Calculated properties

According to rev-vdW-DF2, the (110) surface of W2GeSi3 [P4mm] (9.2 Å film) has an E_vac − EF of 4.65 eV.
According to DFT (PBEsol), the ordered W0.5Mo0.5Si2 (101) surface [P4/mmm] (t_film = 8.9 Å) has an E_vac − EF of 5.04 eV.